Simulation summary

| compound | symmetry | method | result |
|---|---|---|---|
| LaRhPt4 | Cmmm | DFT (r2SCAN) | electrons per atom (filled shells, La 5d) 2.0; band centre from the Fermi level (filled shells, La 5d) -3.21 eV; electrons per atom (filled shells, La 4f) 0.2; band centre from the Fermi level (filled shells, La 4f) -2.09 eV; electrons per atom (filled shells, Rh 4d) 8.3; band centre from the Fermi level (filled shells, Rh 4d) -2.39 eV |
| C11H13N5 | P-1 | r²SCAN+rVV10 | electrons per atom (filled shells, C 2p) 2.8; band centre from the valence band top (filled shells, C 2p) -4.78 eV; electrons per atom (filled shells, H 1s) 0.7; band centre from the valence band top (filled shells, H 1s) -5.64 eV; electrons per atom (filled shells, N 2p) 3.5; band centre from the valence band top (filled shells, N 2p) -4.00 eV |
| Pa3PuN7 | Cmcm | DFT (r2SCAN) | electrons per atom (filled shells, Pa 6d) 1.8; band centre from the valence band top (filled shells, Pa 6d) -3.63 eV; electrons per atom (filled shells, Pa 5f) 1.5; band centre from the valence band top (filled shells, Pa 5f) -2.06 eV; electrons per atom (filled shells, Pu 6d) 1.7; band centre from the valence band top (filled shells, Pu 6d) -3.68 eV |
| KBaY(BO3)2 | R3m | DFT (r2SCAN) | electrons per atom (filled shells, B 2p) 1.0; band centre from the valence band top (filled shells, B 2p) -4.38 eV; electrons per atom (filled shells, O 2p) 5.0; band centre from the valence band top (filled shells, O 2p) -2.72 eV |
| ScPdCuAl | F-43m | DFT (r2SCAN) | electrons per atom (filled shells, Sc 3d) 1.9; band centre from the Fermi level (filled shells, Sc 3d) -2.46 eV; electrons per atom (filled shells, Pd 4d) 9.3; band centre from the Fermi level (filled shells, Pd 4d) -3.78 eV; electrons per atom (filled shells, Cu 3d) 9.7; band centre from the Fermi level (filled shells, Cu 3d) -3.38 eV |
| C6H15CdN9O3 | Cc | r²SCAN+rVV10 | electrons per atom (filled shells, N 2p) 3.4; band centre from the valence band top (filled shells, N 2p) -3.92 eV; electrons per atom (filled shells, H 1s) 0.6; band centre from the valence band top (filled shells, H 1s) -5.50 eV |
| MnPt5Sb | P4/mmm | DFT (r2SCAN) | electrons per atom (filled shells, Sb 5p) 3.2; band centre from the Fermi level (filled shells, Sb 5p) -4.70 eV |
| NaTaS3 | C2/c | DFT (r2SCAN) | electrons per atom (filled shells, Ta 5d) 3.5; electrons per atom (filled shells, S 3p) 4.7; band centre from the valence band top (filled shells, S 3p) -2.09 eV |